{"compound": "TiAgB", "space_group": "Cmcm", "system": "-2.4% (100) biaxial strain", "method": "TM", "remark": "doubtful", "energy relative to the unstrained cell [meV/atom]": 12.94}
{"compound": "zinc-blende CdS", "space_group": "F-43m", "system": "+1% biaxial strain in the (111) plane", "method": "PBEsol", "energy relative to the unstrained cell [meV/atom]": 1.258, "mean in-plane stress, positive in tension [GPa]": 1.001}
{"compound": "MgCN2", "space_group": "R-3m", "system": "ε = -2.4% along [11-20], all other strain components zero", "method": "r2SCAN", "energy relative to the unstrained cell [meV/atom]": 3.649, "uniaxial stress, positive in tension [GPa]": -4.142}
{"compound": "AlN", "system": "-3.6% (10-10) biaxial strain", "method": "PET-OMat-S+D3(BJ) (machine-learned potential)", "energy relative to the unstrained cell [meV/atom]": 34.59, "mean in-plane stress, positive in tension [GPa]": -15.00}
{"compound": "SrCu2O2", "space_group": "I4_1/amd", "system": "uniaxial strain ∥ [110]: -0.8%", "method": "CHGNet 0.3.0 (machine-learned potential)", "energy relative to the unstrained cell [meV/atom]": 0.175, "uniaxial stress, positive in tension [GPa]": -0.457}
{"compound": "TiSi4C5", "space_group": "I-4", "system": "+3.6% (001) biaxial strain", "method": "PET-MAD-S 1.6 (machine-learned potential)", "energy relative to the unstrained cell [meV/atom]": 27.05, "mean in-plane stress, positive in tension [GPa]": 10.77}
{"compound": "Zr2CoNi", "space_group": "P2_1/m", "system": "-1% (001) biaxial strain", "method": "EAM (force field)", "remark": "doubtful: it relaxed to a cell whose proportions differ from the given one's by over 8%", "energy relative to the unstrained cell [meV/atom]": 1.281, "mean in-plane stress, positive in tension [GPa]": -1.285}
{"compound": "BeHg3S4", "space_group": "I-42m", "system": "+1% (001) biaxial strain, out-of-plane dimension fixed", "method": "r2SCAN+D3(BJ)-ATM", "energy relative to the unstrained cell [meV/atom]": 2.011, "mean in-plane stress, positive in tension [GPa]": 1.424}
{"compound": "VPtGe", "space_group": "P2_1/m", "system": "+1.5% (100) biaxial strain", "method": "PET-OMat-S (machine-learned potential)", "energy relative to the unstrained cell [meV/atom]": 4.519, "mean in-plane stress, positive in tension [GPa]": 3.017}
{"compound": "MgBeZnSe3", "space_group": "P3m1", "system": "[1-100]–[0001] shear strain: +1.2%", "method": "MACE-MPA-0+D3(BJ) (machine-learned potential)", "energy relative to the unstrained cell [meV/atom]": 0.168, "shear stress [GPa]": 0.203}
{"compound": "B2 NiAl", "system": "[001]–[110] shear strain: +2.25%", "method": "EAM (force field)", "energy relative to the unstrained cell [meV/atom]": 2.182, "shear stress [GPa]": 2.737}
{"compound": "KAgC2", "space_group": "P4/mmm", "system": "-0.75% biaxial strain in the (110) plane", "method": "PET-OMat-S (machine-learned potential)", "energy relative to the unstrained cell [meV/atom]": 1.324, "mean in-plane stress, positive in tension [GPa]": -1.181}
{"compound": "In2ZrF6", "space_group": "C2/m", "system": "-2% uniaxial strain along [100]", "method": "PBEsol", "energy relative to the unstrained cell [meV/atom]": 0.667, "uniaxial stress, positive in tension [GPa]": -0.588}
{"compound": "chalcopyrite CuAlTe2", "system": "-1.6% (001) biaxial strain", "method": "PBEsol", "energy relative to the unstrained cell [meV/atom]": 3.148, "mean in-plane stress, positive in tension [GPa]": -1.193}
{"compound": "Ga4NP2As", "space_group": "I-42m", "system": "[110]–[001] shear strain: +1.8%", "method": "PBEsol", "energy relative to the unstrained cell [meV/atom]": 1.375, "shear stress [GPa]": 1.359}
{"compound": "zincblende AlP", "space_group": "F-43m", "system": "[110]–[001] shear strain: +4.5%", "method": "r2SCAN", "energy relative to the unstrained cell [meV/atom]": 8.683, "shear stress [GPa]": 3.009}
{"compound": "ZrGeO4", "space_group": "Cmmm", "system": "+3% biaxial strain in the (001) plane", "method": "MACE-MPA-0 (machine-learned potential)", "energy relative to the unstrained cell [meV/atom]": 18.73, "mean in-plane stress, positive in tension [GPa]": 8.326}
{"compound": "Nb5Mo3", "space_group": "P4/mmm", "system": "+2% (100) biaxial strain", "method": "SevenNet-l3i5 (machine-learned potential)", "energy relative to the unstrained cell [meV/atom]": 8.767, "mean in-plane stress, positive in tension [GPa]": 3.931}
{"compound": "AlBN2", "space_group": "Pm", "system": "uniaxial strain ∥ [100]: +1%", "method": "rVV10", "energy relative to the unstrained cell [meV/atom]": 0.665, "uniaxial stress, positive in tension [GPa]": 2.147}
{"compound": "InAl3P2Sb2", "space_group": "Cm", "system": "+1% biaxial strain in the (001) plane", "method": "LDA", "energy relative to the unstrained cell [meV/atom]": 1.719, "mean in-plane stress, positive in tension [GPa]": 1.101}
{"compound": "CsAuF6", "space_group": "R-3", "system": "-3% (10-10) biaxial strain", "method": "PBEsol", "energy relative to the unstrained cell [meV/atom]": 2.952, "mean in-plane stress, positive in tension [GPa]": -0.909}
{"compound": "Si5C3", "space_group": "I-42m", "system": "uniaxial strain ∥ [001]: +3%", "method": "r2SCAN", "energy relative to the unstrained cell [meV/atom]": 8.773, "uniaxial stress, positive in tension [GPa]": 7.721}
{"compound": "wurtzite BP", "system": "uniaxial strain ∥ [0001]: -0.8%", "method": "GFN1-xTB (tight binding)", "energy relative to the unstrained cell [meV/atom]": 0.992, "uniaxial stress, positive in tension [GPa]": -3.348}
{"compound": "SnGe3C2", "space_group": "P3m1", "system": "-0.8% biaxial strain in the (0001) plane", "method": "PET-OMAD-S (machine-learned potential)", "energy relative to the unstrained cell [meV/atom]": 1.434, "mean in-plane stress, positive in tension [GPa]": -1.740}
{"compound": "MgCdPbZnSe4", "space_group": "I-4", "system": "uniaxial strain ∥ [110]: +1%", "method": "PBEsol", "energy relative to the unstrained cell [meV/atom]": 0.100, "uniaxial stress, positive in tension [GPa]": 0.113}
{"compound": "chalcopyrite CuGaTe2", "system": "uniaxial strain ∥ [110]: +3%", "method": "MACE-MPA-0+D3(BJ) (machine-learned potential)", "energy relative to the unstrained cell [meV/atom]": 4.736, "uniaxial stress, positive in tension [GPa]": 1.847}
{"compound": "La2FeAlO6", "space_group": "I4/m", "system": "+3% biaxial strain in the (001) plane, other dimensions held", "method": "SevenNet-0 (machine-learned potential)", "remark": "not the ground state", "energy relative to the unstrained cell [meV/atom]": 21.75, "mean in-plane stress, positive in tension [GPa]": 9.279}
{"compound": "Ba4SrAu2S7O", "space_group": "Cm", "system": "-1.5% (100) biaxial strain", "method": "r2SCAN", "energy relative to the unstrained cell [meV/atom]": 2.188, "mean in-plane stress, positive in tension [GPa]": -0.908}
{"compound": "SnSi5C6", "space_group": "P3m1", "system": "-0.8% (0001) biaxial strain", "method": "PBEsol", "energy relative to the unstrained cell [meV/atom]": 2.427, "mean in-plane stress, positive in tension [GPa]": -4.303}
{"compound": "CuZn2GaTe4", "space_group": "I-42m", "system": "-0.8% (100) biaxial strain", "method": "Hartree-Fock", "energy relative to the unstrained cell [meV/atom]": 0.870, "mean in-plane stress, positive in tension [GPa]": -0.536}
{"compound": "rutile SnO2", "space_group": "P4_2/mnm", "system": "[001]–[110] shear strain: +1.2%", "method": "rigid-ion Morse (force field)", "energy relative to the unstrained cell [meV/atom]": 0.675, "shear stress [GPa]": 1.505}
{"compound": "Hf3PbO8", "space_group": "Immm", "system": "-2% biaxial strain in the (001) plane", "method": "r2SCAN", "energy relative to the unstrained cell [meV/atom]": 17.87, "mean in-plane stress, positive in tension [GPa]": -11.56}